In-Sn-O glass (cation ratio In:Sn = 91:9) was studied in r²SCAN+rVV10 (remark: a learned potential made the glass), where its electronic dielectric constant equals 4.55 and its static dielectric constant equals 15.9.
Within r²SCAN+rVV10, AlYHfZrOx glass (Al:Y:Hf:Zr = 49:24:18:9) (remark: a learned potential made the glass) is found to have an electronic dielectric constant of 3.49 and a static dielectric constant of 14.9.
amorphous Ge37Te30S19Se14 was studied in r²SCAN+rVV10 (remark: a learned potential made the glass), where its electronic dielectric constant equals 9.76 and its static dielectric constant equals 16.2.
Within r²SCAN+rVV10, Si3H2 glass (mass density 2.170 g cm⁻³) (remark: a learned potential made the glass) is found to have an electronic dielectric constant of 11.3 and a static dielectric constant of 13.3.
Within r²SCAN+rVV10, PbAlLaTeOx glass (Pb:Al:La:Te = 19:15:15:51) (remark: a learned potential made the glass) is found to have an electronic dielectric constant of 4.19 and a static dielectric constant of 19.1.
amorphous In57Zn29Al14 oxide was studied in r²SCAN+rVV10 (remark: a learned potential made the glass), where its electronic dielectric constant equals 4.23 and its static dielectric constant equals 16.0.
SiAlZrBOx glass (Si:Al:Zr:B = 42:23:23:12) was studied in r²SCAN+rVV10 (remark: a learned potential made the glass), where its electronic dielectric constant equals 2.70 and its static dielectric constant equals 7.16.
Ge–As–Te–Se glass (25 at.% Ge, 17 at.% As, 14 at.% Te and 44 at.% Se) was studied in r²SCAN+rVV10 (remark: a learned potential made the glass), where its electronic dielectric constant equals 8.77 and its static dielectric constant equals 13.7.